First-principles data

compound & case & method & remark & result \\
\hline
gas-phase formation of Si(NH2)4 and HCl from SiCl(NH2)3 and NH3 by protonolysis & - & r²SCAN-D4//ωB97X-D3(BJ) & the same calculation in ωB97M-V missed its lab check on activation energies & relative enthalpy ΔH of the singlet TS in step 1 of 2 at 298 K (separated reactants as zero) 22.4 kJ/mol \\
the gas-phase oxidative addition CuCp + SiH2Cl2 → CuH(SiHCl2)Cp & - & PBE0-D3(BJ)//ωB97X-D3(BJ) & the same calculation in ωB97M-V missed its lab check on activation energies; part of the path wasn't followed, so the barrier may be higher & transition-state enthalpy at 298 K relative to the separated reactants, triplet path 138.1 kJ/mol \\
reaction IrCl(CO)3(g) + SiH2Cl2(g) → Ir(SiHCl2)(CO)3(g) + HCl(g) & - & PW6B95-D3(BJ)//ωB97X-D3(BJ) & not checked against measurements & relative enthalpy ΔH of the singlet TS in step 1 of 2 at 298 K (separated reactants as zero) 20.1 kJ/mol \\
gas-phase addition Ta((CH3)3CN)(N(CH3)2)3 + BCl3 → Ta(BCl2NC(CH3)3)(N(CH3)2)3Cl & - & PW6B95-D3(BJ)//ωB97X-D3(BJ) & not checked against measurements; a lower saddle may exist & relative enthalpy ΔH of the singlet TS in step 2 of 2 at 298 K (separated reactants as zero) -123.6 kJ/mol \\
gas-phase ligand-exchange reaction WH2(O)F2 + BH3 → WH3(O)F + BH2F & - & PW6B95-D3(BJ)//ωB97X-D3(BJ) & not checked against measurements & relative enthalpy ΔH of the singlet TS in step 2 of 2 at 298 K (separated reactants as zero) -99.8 kJ/mol \\
the gas-phase ligand exchange TiF4 + SnCl4 → TiClF3 + SnCl3F & - & PBE0-D3(BJ)//ωB97X-D3(BJ) & not checked against measurements & relative enthalpy ΔH of the singlet TS in step 1 of 2 at 298 K (separated reactants as zero) 31.8 kJ/mol \\
reaction Pt(CH3)2(CO)2(g) + Si2H6(g) → Pt(SiH3)(CH3)(CO)2(g) + SiH3CH3(g) & - & CCSD(T)//ωB97X-D3(BJ) & not checked against measurements; a far lower saddle may exist; its basis overbinds saddles with such heavy atoms, so the barrier is probably too low & relative enthalpy ΔH of the singlet TS in step 2 of 2 at 298 K (separated reactants as zero) 89.0 kJ/mol \\
gas-phase reaction between RuCl2(CO)3 and SiCl2 yielding the insertion product Ru(SiCl3)Cl(CO)3 & - & PW6B95-D3(BJ)//ωB97X-D3(BJ) (ωB97X-V for some structures) & the same calculation in ωB97M-V missed its lab check on activation energies & relative enthalpy ΔH of the singlet TS in step 2 of 2 at 298 K (separated reactants as zero) -214.8 kJ/mol \\
gas-phase ligand exchange Ir(acac)(CO)2 + TiCl4 → IrCl(CO)2 + Ti(acac)Cl3 & acac: acetylacetonate & ωB97M-V//ωB97X-D3(BJ) & not checked against measurements & relative enthalpy ΔH of the singlet TS in step 1 of 2 at 298 K (separated reactants as zero) 15.0 kJ/mol \\
gas-phase reaction Ru(cyclo[CHCHCHCHN])(EtCp) + SiH(OSiH3)3 → RuH(cyclo[CHCHCHCHN]) + Si(OSiH3)3(cyclo[C(CH2CH3)CHCHCHCH]) & second reactant: a molecular model of a hydride; surface modeled: silica & r²SCAN-D4//ωB97X-D3(BJ) & not checked against measurements & relative enthalpy ΔH of the singlet TS in step 2 of 2 at 298 K (separated reactants as zero) 197.1 kJ/mol \\
IrCl3 + SiH2Cl2 → IrH(SiHCl2)Cl3 (gas phase, oxidative addition) & - & CCSD(T)//ωB97X-D3(BJ) & the same calculation in ωB97M-V missed its lab check on activation energies; strong spin-orbit coupling is left out; its basis overbinds saddles with such heavy atoms, so the barrier is probably too low & enthalpy of the activated complex at 298 K relative to the separated-reactant asymptote (triplet route, elementary step 2 of 2) -57.9 kJ/mol \\
gas-phase ligand exchange Rh(EtCp)(CO)2 + AlCl3 → RhCl(CO)2 + Al(EtCp)Cl2 & - & PBE0-D3(BJ)//ωB97X-D3(BJ) & not checked against measurements & relative enthalpy ΔH of the singlet TS in step 2 of 2 at 298 K (separated reactants as zero) -3.9 kJ/mol \\